DFT results

| compound | symmetry | method | result |
|---|---|---|---|
| Hg2SeTe | P3m1, No. 156 | PBEsol | formation energy -0.15 eV per atom |
| NiAuIn | P3m1, No. 156 | PBEsol | volume 15.9 Å³ per atom |
| cubic RbPbBr3 | Pm-3m, No. 221 | PBEsol | density 4.414 g/cm³; mean distance to the nearest neighbour 3.168 Å; lattice constant a 5.851 Å; mean distance from the Pb site to its 6 nearest neighbours 2.925 Å |
| ScY2AlO6 | P-6m2, No. 187 | HSEsol | calculated band gap 4.77 eV |